Simulation summary

With GGA-PBEsol, we obtain for TiNiSi2 (space group Pmn21) a D(E) averaged from about 0.2 eV below to about 0.2 eV above E_F of 0.369 states/eV per atom.